Calculated properties

Sb2Se3 (antimony(III) selenide) (No. 164) by rVV10 -> ΔH_f -0.25 eV per atom; vs expt.: Sb2Se3 (orthorhombic, Pnma): formation enthalpy = -127 kJ/mol
Pt5AlP (No. 123) by rSCAN -> N(E) within ~0.2 eV of E_F 0.136 states/eV per atom